Calculated properties

Task: estimate the r2SCAN with HSE06 band edges result for Mn on Ga's site in luzonite Ga3AlAs4 [P-43m] (in the growth that favours it most).
Answer: formation energy with Fermi level at valence band top (charge +1) 1.54 eV, formation energy with Fermi level at valence band top (charge 0) 1.22 eV and formation energy with Fermi level at valence band top (charge -1) 1.42 eV